Formula; System; Theory; Remark; Bader charge of the Sc atom [e]; sum of the Bader charges of the ligands [e]; Displacement of the Sc atom away from the surface [Å]; Shortest surface bond of the Sc atom [Å]; Residual coordination number of the Sc atom to the surface
ScF3(100) at its fivefold site; top Sc atom (originally bonded to 5 F) carrying 1 N2H4, 1.62 nm² cell; r²SCAN+rVV10; includes a rearrangement of the surface; 2.22; 0.21; 0.06; 2.02; 5